First-principles data

r2SCAN+rVV10 with HSE06 band edges gives Cl incorporated on the As sublattice (Cl_As) in In3AlAs4 (space group P-43m, #215) (an ordered alloy) a maximum stable charge state, q_max of 2 e and a lowest charge state that is stable of 0.00 e.
r2SCAN with HSE06 band edges gives Co on Al's site in GaAl7N8 (space group Cm) (an ordered alloy, on the 2a site with 4 N neighbours at a mean 1.90 Å) (remark: this method missed its lab check) a maximum stable charge state, q_max of 2 e and a lowest charge state that is stable of -1 e.
r2SCAN with HSE06 band edges gives Al incorporated on the Zr sublattice (Al_Zr) in ZrSiO4 (space group I4_1/amd, #141) (remark: this method missed its lab check) a maximum stable charge state, q_max of 1 e and a lowest charge state that is stable of -1 e.
r2SCAN with HSE06 band edges predicts that Cu on Al's site in alpha-Al2O3 (space group R-3c) (remark: the carriers may be the host's own; a charge may not be stable; this method missed its lab check) has a maximum stable charge state, q_max of 2 e.
DFT-HSE06 predicts that a potassium dopant on a zinc site in zincite (ZnO) (remark: a further charge may be stable; not checked against measurements) has a maximum stable charge state, q_max of 0.00 e and a lowest charge state that is stable of -1 e.
DD-RSH-CAM gives Sn on Ti's site in rutile TiO2 (space group P42/mnm) (remark: a charge may not be stable) a maximum stable charge state, q_max of 2 e.
DFT-HSE06 predicts that Bi incorporated on the Zr sublattice (Bi_Zr) in ferroelectric orthorhombic ZrO2 (remark: this method missed its lab check) has a maximum stable charge state, q_max of 1 e and a lowest charge state that is stable of -1 e.
DD-RSH-CAM gives W incorporated on the B sublattice (W_B) in cubic BAs a maximum stable charge state, q_max of 1 e and a lowest charge state that is stable of -1 e.
DD-RSH-CAM predicts that Ag incorporated on the Si sublattice (Ag_Si) in GeSi3 (space group P-4m2, #115) (an ordered alloy, on the 2g site with 2 Si + 2 Ge neighbours at a mean 2.38 Å) (remark: this method missed its lab check) has a maximum stable charge state, q_max of 1 e and a lowest charge state that is stable of -1 e.
DD-RSH-CAM predicts that Hf incorporated on the Ti sublattice (Hf_Ti) in Pb2ZrTiO6 (space group R3m, #160) (remark: a charge may not be stable) has a maximum stable charge state, q_max of 2 e.
r2SCAN+rVV10 with HSE06 band edges predicts that Al incorporated on the Mo sublattice (Al_Mo) in 2H-MoS2 (remark: this method missed its lab check) has a maximum stable charge state, q_max of 0.00 e.
DD-RSH-CAM gives an interstitial H atom (H_i) in WO3 (space group P2_1/c, #14) (remark: a lower state may be missing; this method missed its lab check) a maximum stable charge state, q_max of 1 e and a lowest charge state that is stable of 0.00 e.